DFT results

rhombohedral LuYO3 (R3c, No. 161)
functional: MS-PBEl
calculated smallest valence-to-conduction band gap at the same k-point: 4.770 eV

monoclinic ZrTeSe4 (P2/m, No. 10), sheet, 2L
functional: HSE06+D3
calculated smallest valence-to-conduction band gap at the same k-point: 1.401 eV

tetragonal PbSe2 (lead diselenide) (I4/mcm, No. 140), (100) facet, thickness t = 6.4 Å
functional: HSE06
calculated smallest valence-to-conduction band gap at the same k-point: 0.653 eV

monoclinic Zn3Cd2SSe4 (C2, No. 5), (100) facet, thickness t = 13.7 Å
functional: HSE06
calculated smallest valence-to-conduction band gap at the same k-point: 1.779 eV